Simulation summary

Within MACE-MPA-0 (machine-learned potential), the point defect P_N (next to 2 Sc and 3 Y) in YSc2N3 (Cmcm) (substituted fraction x = 1/18) is found to have a ΔE_sub of 2.66 eV. The point defect Ge_Al in B2 PdAl (substituted fraction x = 1/16) was studied in optB88-vdW (remark: doubtful: it includes the strain energy of another functional's geometry), where its ΔE_sub equals 1.60 eV. Within r2SCAN+SOC, the point defect Mg_Zn in ZnAl (P4/mmm) (substituted fraction x = 1/16) (remark: doubtful: it includes the strain energy of another functional's geometry) is found to have a ΔE_sub of 0.02 eV. The point defect As_Sb in ZrPd2Sb (P63/mmc) (substituted fraction x = 1/8) was studied in DFT-PBEsol, where its ΔE_sub equals 0.23 eV. The point defect As_S (next to 1 Hf and 2 Ta) in HfTa2Pt2S10 (P-1) (substituted fraction x = 1/20) was studied in rVV10, where its ΔE_sub equals 1.81 eV. Within DFT-PBEsol, V substituting for Cu in T′-La2CuO4 (I4/mmm) (1 in 5) is found to have a ΔE_sub of -3.22 eV. The point defect Pb_Sn in Cu3Au-type Pd3Sn (substituted fraction x = 1/8) was studied in DFT-PBEsol, where its ΔE_sub equals 0.98 eV. Si substituting for N in CuNO3 (R-3c) (1 in 8) was studied in DFT-PBEsol, where its ΔE_sub equals -5.62 eV. Within HSE06+D3(BJ), the point defect Sb_Te in Zn4Se3Te (Pmm2) (substituted fraction x = 1/4) (remark: doubtful: it includes the strain energy of another functional's geometry) is found to have a ΔE_sub of 1.91 eV. Within MACE-MPA-0 (machine-learned potential), the point defect Ag_Sr in strontium orthostannate (P42/ncm) (substituted fraction x = 1/8) is found to have a ΔE_sub of 6.28 eV. Mg substituting for Al in AlSBr (C2/m) (1 in 12) was studied in DFT-r2SCAN (remark: doubtful: it includes the strain energy of another functional's geometry), where its ΔE_sub equals 1.08 eV. The point defect Ca_In in NaCl-type indium phosphide (substituted fraction x = 1/16) was studied in r2SCAN+SOC, where its ΔE_sub equals -1.93 eV.